Simulation summary

## orthorhombic ordered Na0.5Li0.5YF4 [#63], neutral F vacancy (next to 2 Y), calculated in a cell of 24 atoms
hybrid DFT (HSE06) results
theoretical largest energy gap near the Fermi level: 6.558 eV
theoretical highest occupied to lowest unoccupied eigenvalue gap: 1.284 eV
M_tot per cell: 1 Bohr magnetons
largest local spin magnetic moment μ_spin: 0.068 Bohr magnetons

## tetragonal CoIrPt2Si2 (cobalt iridium platinum silicide) [#115]
SOGGA11 results
average DOS within approximately ±0.4 eV of the Fermi level: 0.763 states/eV per atom
CoPtSi–IrPtSi mixing energy (P4/nmm endmembers as reference): -12.44 meV atom⁻¹

## tetragonal LaCoSb2 (lanthanum cobalt antimonide) [#129], (1 0 1)-oriented surface, thickness t = 11.9 Å
hybrid DFT (HSE06) results
theoretical VBM–CBM gap: 0.0 eV

## Sb2SnSe5 [P1]
r²SCAN+D3(BJ) results
atomic volume: 33 A^3/atom

## monoclinic HfSn2S2Te2Se2 [#8]
rev-vdW-DF2 results
atomic volume: 27 A^3/atom

## SrPdP [P213], Ag substituting for Pd, 1 in 8
DFT (r2SCAN) results
ΔE_sub: 1.3 eV

## Ti4Fe3Pd [P4/mmm], neutral Ti-on-Fe antisite (site 2 of 3), 32-atom cell
OFR2 results
average DOS within approximately ±0.4 eV of the Fermi level: 0.805 states/eV per atom
spin polarization ratio near the Fermi energy: 16.27 %
M_tot per cell: 6.32 Bohr magnetons
largest local spin magnetic moment μ_spin: 1.294 Bohr magnetons

## monoclinic ordered Mg0.625Zn0.375 [#12], Sn substituting for Zn (next to 8 Mg and 4 Zn), substitution level 1/12
DFT-PBEsol results
average DOS within approximately ±0.4 eV of the Fermi level: 0.345 states/eV per atom

## rhombohedral ordered CoGe0.375Si0.625 [#146], neutral Co-on-Ge antisite defect, 64-site supercell, all Δμ = 0 relative to the elemental phases
DFT (r2SCAN) results
remark: doubtful: the cells may be in different spin or electronic states, so their differences needn't come from the stated change
formation enthalpy: 0.5 eV

## rhombohedral Ti8PbSi3N4 [#166]
DFT (r2SCAN) results
average DOS within approximately ±0.4 eV of the Fermi level: 0.686 states/eV per atom

## monoclinic Ga2S3 [Cc], Hf substituting for Ga (site 2 of 2), 1 in 12
DFT (r2SCAN) results
ΔE_sub: -0.4 eV

## trigonal La3P2S [#164]
DFT-PBEsol results
bulk modulus B_0: 82 GPa

## tetragonal intermetallic Ag5Ga4(1 0 0) [#139], thickness t = 9.9 Å
hybrid DFT (HSE06) results
remark: doubtful: it includes the strain energy of another functional's geometry
surface formation energy: 0.7 J/m2

## intermetallic RhCu4Al5, film, in (110) orientation,, ~9 Å slab cut parallel to {310} of the cubic parent structure, with Co occupying the outermost Cu sites
HSEsol results
remark: doubtful
largest local spin magnetic moment μ_spin: 1.804 Bohr magnetons

## trigonal Zr6MnS2 (zirconium manganese sulfide) [#157], neutral Ar interstitial defect, 27-site supercell, all Δμ = 0 relative to the elemental phases
DFT-PBEsol results
formation enthalpy: 6.5 eV

## orthorhombic CaO3 (calcium oxide) [#41], (1 0 0)-oriented surface, thickness t = 11.3 Å
DFT (r2SCAN) results
surface formation energy: 0.6 J/m2

## tetragonal Ag2CuSnTe4 (silver copper tin telluride) [#121]
BEEF-vdW results
remark: doubtful: it includes the strain energy of another functional's geometry
E_f: -0.1 eV atom⁻¹

## orthorhombic InPd4Sb3 (indium palladium antimonide) [#44]
r²SCAN+rVV10 results
average DOS within approximately ±0.2 eV of the Fermi level: 0.420 states/eV per atom

## hcp Co [P63/mmc], Ge substituting for Co, 6.25% Ge
DFT-PBEsol results
average DOS within approximately ±0.4 eV of the Fermi level: 1.010 states/eV per atom
spin polarization ratio near the Fermi energy: -43.44 %
M_tot per cell: 22.11 Bohr magnetons
largest local spin magnetic moment μ_spin: 1.607 Bohr magnetons

## CoPt4, (10-11) film, about 7 Å thick ({733} on the underlying cubic axes)
DFT-PBEsol results
net magnetization: 0.6 Bohr magnetons per atom

## tetragonal Y2IrNiB2N2 [#115], neutral Ir vacancy, 32-site supercell, all Δμ = 0 relative to the elemental phases
PET-OMat-S (machine-learned potential) results
formation enthalpy: 3.0 eV

## monoclinic SrInClBr2(0 1 0) [#11], thickness t = 7.1 Å
TASK results
electron affinity: 1.0 eV

## orthorhombic RhPtGe2 (rhodium platinum germanide) [#31], (0 1 0)-oriented surface, thickness t = 11.1 Å
r²SCAN+SOC results
remark: doubtful: it includes the strain energy of another functional's geometry
surface formation energy: 2.0 J/m2

## Ta3Al2 [P4/mbm]
EAM (force field) results
atomic volume: 18 A^3/atom

## hexagonal TiMoS4 (titanium molybdenum sulfide) [#187], Sb substituting for Ti, substitution level 1/4
rev-vdW-DF2 results
average DOS within approximately ±0.4 eV of the Fermi level: 0.265 states/eV per atom

## Ti2W2N3 [I4/mmm], neutral W interstitial, 35-atom cell
hybrid DFT (HSE06) results
average DOS within approximately ±0.4 eV of the Fermi level: 0.319 states/eV per atom

## tetragonal intermetallic Nb2IrRh [#123], Ni substituting for Rh, dopant: Ni, 25%
DFT (r2SCAN) results
a-axis lattice constant: 4.015 Å
c: 3.860 Å
average of the 12 shortest interatomic distances from the doping site: 2.783 Å
relative variation of the volume per atom: -1.181 %

## monoclinic intermetallic Ti4CoAl3 [#8], Ir substituting for Co, substitution level 1/5
BEEF-vdW results
average DOS within approximately ±0.4 eV of the Fermi level: 0.973 states/eV per atom

## Pt3Ag3Te8 [R-3m], Se substituting for Te (next to 1 Ag and 3 Pt), 1 in 16
DFT (r2SCAN) results
average DOS within approximately ±0.4 eV of the Fermi level: 0.502 states/eV per atom

## rhombohedral intermetallic V3Ru4Zn(11-20) [#166], thickness t = 6.3 Å
WC results
average DOS within approximately ±0.2 eV of the Fermi level: 0.887 states/eV per atom

## orthorhombic Hf5ZrVSb2 (hafnium zirconium vanadium antimonide) [#38]
WC results
average DOS within approximately ±0.4 eV of the Fermi level: 0.779 states/eV per atom

## orthorhombic intermetallic W2MoAl [#40], vanadium substituting for Mo, substitution level 1/8
hybrid DFT (HSE06) results
ΔE_sub: -0.3 eV